Simulation summary

CaZnGe2 in P-3m1, spin-orbit: if heavy; r2SCAN with the coupling to phonons; Sommerfeld coefficient γ in r2SCAN, with any correction for spin-orbit coupling: 3.41 mJ/(mol K²)
Gd6C3Cl5 in C2/m; r2SCAN, quasi-harmonic to first order; mean linear thermal expansion at 300 K by r2SCAN: 11.9 10⁻⁶/K; mean linear thermal expansion from 300 to 1000 K by r2SCAN: 12.6 10⁻⁶/K; mean Grüneisen parameter at 300 K by r2SCAN: 0.96; thermal pressure coefficient at 300 K by r2SCAN: 1.64 MPa/K
magnesium metaborate in P2_1/c, temperature: 300; Boltzmann equation in r2SCAN; mean lattice thermal conductivity in r2SCAN at 300 K: 3.57 W/(m K); lattice thermal conductivity in its worst direction at 300 K by the Boltzmann equation in r2SCAN: 3.15 W/(m K); ratio of the best direction's lattice thermal conductivity to the worst's at 300 K by the Boltzmann equation in r2SCAN: 1.22; mean width of the phonons, as a share of their frequency, at 300 K by the Boltzmann equation in r2SCAN: 2.32 %; share of the lattice thermal conductivity that is tunnelling between modes at 300 K by the Boltzmann equation in r2SCAN: 29.42 %
CdInSbTe in Pmn21; r2SCAN+rVV10; volume: 35 Å³ per atom
LaRh3B2 in P6/mmm; DFT-r2SCAN; bulk modulus: 210 GPa
Cr2Mn3Ga(110) in P4/mmm; DFT-r2SCAN; surface energy: 1.3 J/m²
MnO(SeO4) in C2/c; DFT-r2SCAN; bulk modulus: 85 GPa
Sr3In in P6_3/m; DFT-PBEsol; net moment: 0.0 μB per atom
CaGe(BO3)2(10-14) in R-3; DFT-r2SCAN; surface energy: 0.8 J/m²
LaAsP in P21/c; r2SCAN+rVV10; shear modulus: 43 GPa; Young's modulus: 108 GPa
Sc3Co4P4 in Immm; DFT-r2SCAN; volume: 13 Å³ per atom
LiMg2Ag2 in Cmcm, (151) surface; DFT-r2SCAN; work function: 3.8 eV
SbS in P2_1/c; vdW-DF-cx; energy of formation: -0.1 eV per atom
Heusler Ni2MnSn; r2SCAN+DMFT at 600 K with a fixed double counting (remark: sensitive to the assumed scattering); paramagnet's power factor at 600 K by DMFT: 5.2 μW/(cm K²)
HfGeTe3 in Pnma; r2SCAN+rVV10; shear modulus: 14 GPa; Young's modulus: 36 GPa
lithium hexafluorozirconate in P-31m; DFT-HSE06; theoretical band gap: 9.1 eV